compound	system	method	remark	e²qQ/h (⁹¹Zr) [MHz]	Voronoi atomic spin population ρ [electrons]
baddeleyite (zirconia)	beryllium substituting for zirconium, charge -1, spin 1/2, about C1 symmetry, nucleus: Zr with 7 O at 2.03 to 2.38 Å, 2.12 Å from the atom with the most spin	PBEsol on HSE06 geometries	this charge is never the stable one	-32.9	-0.011